Calculated properties

According to a collision-limit estimate on ωB97M(2)//PBE0-D3(BJ), the gas-phase reaction NbF5(py) → NbF5 + pyridine (py: pyridine) (remark: not checked against measurements) has a log10 of an upper bound on the high-pressure rate constant in s⁻¹ (200 °C) of 3.9, a log10 of an upper bound on the high-pressure rate constant in s⁻¹ (300 °C) of 6.5 and a log10 of an upper bound on the high-pressure rate constant in s⁻¹ (400 °C) of 8.2.
According to a collision-limit estimate on CCSD(T)//PBE0-D3(BJ), the gas-phase reaction [AgMe]2 → 2 AgMe (remark: not checked against measurements) has a log10 of an upper bound on the high-pressure rate constant in s⁻¹ (200 °C) of 7.0, a log10 of an upper bound on the high-pressure rate constant in s⁻¹ (300 °C) of 8.5 and a log10 of an upper bound on the high-pressure rate constant in s⁻¹ (400 °C) of 9.6.